Calculated properties

According to r²SCAN, WPdB in Cmcm has a bulk modulus of 273 GPa.

At the r²SCAN level, orthorhombic BaCaZr2O6 in Cmmm shows a bulk modulus of 157 GPa.

According to r²SCAN+rVV10, tetragonal HgCdSe2 in P-4m2 has a bulk modulus of 54 GPa.

At the r²SCAN level, rhombohedral Hf3TaC4 in R-3m shows a bulk modulus of 269 GPa.

At the r²SCAN+rVV10 level, rhombohedral Ba6N2Te3 in R-3c shows a bulk modulus of 36 GPa.

At the r²SCAN level, tetragonal La2ScIr3Ge4 in P-4m2 shows a bulk modulus of 132 GPa.

According to r²SCAN, Li4Sm3Ge4 in Immm has a bulk modulus of 63 GPa.

At the r²SCAN level, Ca2PdPt3Si4 in P-4m2 shows a bulk modulus of 135 GPa.